DFT results

| Formula | Symmetry | Method | Heat of formation [eV atom⁻¹] |
|---|---|---|---|
| YTb₄N₃ | R3̄m, rhombohedral | DFT (r2SCAN) | -1.43 |
| PaLuRa₂O₆ | Fm3̄m, cubic | PBE0 | -3.44 |